DFT results

hexagonal intermetallic Y$_3$Pd$_2$Au$_3$ (11-21) surface [No. 189] / DFT (r2SCAN) / surface energy σ 1.06 J m-2
Co4GaGe3 [R3], (11-23) surface / RPBE / surface energy σ 1.31 J m-2
tetragonal strontium copper silicide SrCu$_9$Si$_2$ (321) surface [No. 141] / DFT (r2SCAN) / surface energy σ 1.38 J m-2
tetragonal zinc tin bismuth arsenide Zn$_7$Sn$_8$BiAs$_{16}$ (103) surface [No. 82] / DFT (r2SCAN) / surface energy σ 0.51 J m-2
monoclinic titanium niobium carbide Ti$_5$NbC$_3$ (001) surface [No. 12] / DFT (r2SCAN) / surface energy σ 2.70 J m-2
BiCu8Mg4Ge4Te15 [Cm], (30-1) surface / DFT (r2SCAN) / surface energy σ 0.38 J m-2
triclinic calcium gallium nitride Ca$_3$Ga$_3$N$_5$ (100) surface [No. 2] / DFT (LDA) / surface energy σ 1.26 J m-2
tetragonal strontium copper silicide SrCu$_2$Si$_2$ (101) surface [No. 139] / DFT (r2SCAN) / surface energy σ 1.14 J m-2
tetragonal Ti$_3$Zr$_4$Pb$_8$GeO$_{24}$ (110) surface [No. 107] / DFT (r2SCAN) / surface energy σ 0.91 J m-2
tetragonal calcium tetraboride (001) surface [No. 127] / DFT (LDA) / surface energy σ 2.48 J m-2
hexagonal intermetallic WRu$_3$ (0001) surface [No. 194] / DFT (r2SCAN) / surface energy σ 2.58 J m-2
orthorhombic In$_2$CdGeN$_4$ (230) surface [No. 31] / DFT (r2SCAN) / surface energy σ 1.50 J m-2